Computed values

Within HSE06 hybrid DFT, hexagonal close-packed elemental thallium (r2SCAN structure) is found to have a Fermi velocity averaged over the Fermi surface of 14.4 ×10⁵ m/s.

Pb2Mg2Ba (P4/nmm) (r2SCAN structure) was studied in DFT (PBEsol), where its Fermi velocity averaged over the Fermi surface equals 10.1 ×10⁵ m/s.

Y5Ge4 (Cmce) (r2SCAN structure, axes b < c < a) was studied in r2SCAN + SOC, where its Fermi velocity averaged over the Fermi surface equals 3.53 ×10⁵ m/s.

Within LAK, PdCa3 (Pnma) (r2SCAN structure, axes c < a < b) is found to have a Fermi velocity averaged over the Fermi surface of 4.23 ×10⁵ m/s.

TiAl3-type Pd3Ta (r2SCAN structure) was studied in DFT (PBEsol), where its Fermi velocity averaged over the Fermi surface equals 6.00 ×10⁵ m/s.

Within HSE06 hybrid DFT, Bi3Sr4 (I-43d) (r2SCAN structure) (remark: without dispersion, so weakly bound layers or chains may lie too far apart) is found to have a Fermi velocity averaged over the Fermi surface of 2.78 ×10⁵ m/s.

YCI (C2/m) (r2SCAN structure, axes b < a < c) was studied in r2SCAN + SOC (remark: without dispersion, so weakly bound layers or chains may lie too far apart), where its Fermi velocity averaged over the Fermi surface equals 5.52 ×10⁵ m/s.

Al3Zr2 (Fdd2) (r2SCAN structure, axes c < a < b) was studied in LAK, where its Fermi velocity averaged over the Fermi surface equals 4.25 ×10⁵ m/s.